Calculated properties

Within GGA-PBEsol, GaNbO₄ (Pmc2₁) is found to have an energy of formation of -2.23 eV/atom.
Within GFN1-xTB (tight binding), GaN (-1% uniaxial strain along [11-20]) is found to have an energy relative to the unstrained cell of 0.595 meV/atom and a uniaxial stress, positive in tension of -1.476 GPa.
Within TPSS, Ti (Im-3m) is found to have a density of states within about 0.2 eV of the Fermi level of 2.147 states/eV per atom and a mean Fermi velocity of 3.126 10⁵ m/s.
Within GGA-PBE, GdGa₃O₆ (R3) is found to have a volume of 11.2 Å³/atom.